Computed values

bare Ir(111) slab, surface Ir atom (bonded to 9 Ir, and to P of the adsorbate; 0.1 Å above the adsorbate-free surface's top heavy atom; one of 3 alike) beside reacted PCl3 (split into ClP (on Ir) and 2 × Cl (on Ir)), adsorption density 0.98 nm⁻² by r2SCAN+rVV10 (remark: other products may be lower) -> shortest bond length Ir-Ir 2.62 Å, longest bond length Ir-Ir 2.85 Å, bond length Ir-P (to the adsorbate) 2.24 Å